Simulation summary

MgY2Zn (P4/mmm)
functional: PBEsol
elastic constant C13: 41.59 GPa
elastic constant C33: 56.02 GPa
elastic constant C44: 46.15 GPa
Drude plasma energy (mean over directions): 2.754 eV
Drude plasma energy (in the basal plane): 2.357 eV
Drude plasma energy (along c): 3.412 eV

beryllium osmium silicide (BeOsSi) (I4mm, tetragonal)
functional: MACE-MPA-0 (machine-learned potential)
shear modulus (Hill average): 156.9 GPa
Young's modulus (Hill average): 395.6 GPa
elastic constant C11: 450.2 GPa
elastic constant C12: 169.8 GPa
elastic constant C13: 165.7 GPa
elastic constant C33: 593.5 GPa

strontium tin sulfide (SrSnS₂) (P4/mmm, tetragonal), using the CaSnS₂ cell parameters
functional: TASK
remark: doubtful: the gap is so narrow that the bands may be crossed or inverted
calculated band gap: 0.13 eV

Ir₃PtAl₄ intermetallic (P4/mmm, tetragonal)
functional: PET-OMAD-S (machine-learned potential)
formation energy: -0.92 eV per atom